Computed values

Within r2SCAN+SOC, the tetragonal YHf2Rh3 (101) surface in P4/mmm (film thickness 9.2 Å) is found to have a work function φ of 3.62 eV.